DFT results

Crystal, Symmetry, Case, Method, Remark, Mean defect scattering rate of 0.5 THz phonons [ns⁻¹], Mean defect scattering rate of 1 THz phonons [ns⁻¹], Mean defect scattering rate of 1.5 THz phonons [ns⁻¹], Mean defect scattering rate of 2 THz phonons [ns⁻¹], Mean defect scattering rate of 3 THz phonons [ns⁻¹], Mean defect scattering rate of 4 THz phonons [ns⁻¹]
ZnInGaO4, R3m, "Sc on Ga's site, ordered model, neutral, 1e20 defects/cm³", HSE06 (partly with r2SCAN force constants) + T-matrix and Boltzmann transport, "the same calculation in r2SCAN missed its lab check; the real, disordered material conducts heat much less well", 0.0016, 0.025, 0.13, 0.46, 11, 4.2